First-principles data

formula & symmetry & system & theory & remark & result \\
\hline
omeiite (OsAs2) & Pnnm & (101) surface & r2SCAN+rVV10 & - & work function Φ 5.03 eV \\
potassium copper niobium selenide K$_3$Cu$_3$Nb$_2$Se$_8$ & C2/c & - & r2SCAN+rVV10 & - & V/N 26.8 Å3/atom \\
AuPb$_2$ intermetallic & P6$_3$mc & - & r2SCAN+rVV10 & - & ρ$_{calc}$ 12.61 g/cm3; energy above the convex hull of competing phases 65 meV atom⁻¹; E$_{coh}$ 3.35 eV per atom; D(E$_F$) 0.45 per eV per atom \\
Na2Tb2ThCl12 & P1 & element: Na, temperature: 600, vacancies: 2 & PET-OMat corrected by r2SCAN+rVV10, by classical dynamics & an upper limit & log₁₀ D*(Na) (value or upper bound, 600 K, 2% Na vacancies, MD with a DFT-corrected MLIP) -4.10 cm²/s; log σ$_{ion}$ (or upper bound) for Na at T = 600 K and 2% Na-site vacancy concentration 0.37 log₁₀ of S/cm \\
ThNiCu intermetallic & P-6m2 & - & r2SCAN & - & ρ$_{calc}$ 10.50 g/cm3; energy above the convex hull of competing phases 18 meV atom⁻¹; E$_{coh}$ 5.11 eV per atom; D(E$_F$) 0.60 per eV per atom \\
La$_2$C$_2$Te (010) surface & Cmcm & - & r2SCAN+rVV10 & - & surface energy γ 0.99 J/m^2 \\
cesium mercury fluoride Cs$_2$HgF$_4$ & I4/mmm & - & rev-vdW-DF2 & - & V/N 22.6 Å3/atom \\
4H-SiC:Al ([Al] = 10^17.5 cm⁻³, growth temperature 1500 °C, anion share 1) & - & - & HSE06 defect energies in mass action & an upper limit & base-10 logarithm of the compensating charge per cubic centimeter 12 \\